First-principles data

Compound & Space group & Method & Result \\
\hline
SrGaO$_{3}$ & Pm$\bar{3}$m & DFT (r2SCAN) & orientationally averaged coefficient of linear thermal expansion α$_{L}$ at 300 K from fully quasiharmonic r²SCAN calculations 13.3 ppm/K; proportion of the positive part of the thermal expansion coefficient α at 300 K cancelled by phonons with Grüneisen parameter γ < 0, from the r2SCAN functional 0.00 %; Eα² at 300 K (Young's modulus E, mean linear CTE α from r2SCAN) 14.0 J/(m³ K²) \\
CaHfGe$_{2}$S$_{6}$ & R3 & DFT (r2SCAN) & crystallographic density D$_{x}$ 3.83 g/cc; formation energy with respect to competing phases 77 meV per atom; atomization energy per atom 4.54 eV/atom \\